Mo at the Σ9 (114)[1-10] symmetric tilt grain boundary in fcc Rh, substituting on the most compressed Rh site, one solute atom per 1.23 nm²; r²SCAN (remark: this method missed its lab check); segregation energy relative to a substitutional site in bulk Rh (negative = favorable segregation): 0.18 eV